Computed values

- amorphous InGaZnO4, O atom (bonded to 1 In and 2 Ga; 2.46 Å from the defect) at an O vacancy holding one H (charge +1; as H on metal; the missing O was bonded to 3 In and 1 Ga; nearest metals In at 2.2 Å, Ga at 2.3 Å, In at 2.3 Å, In at 2.7 Å and Ga at 3.6 Å): HSE06 on r2SCAN geometries (remark: such values missed their lab check; a learned potential made the glass) ¹⁷O quadrupole coupling C_Q (eQV_zz/h) 4.68 MHz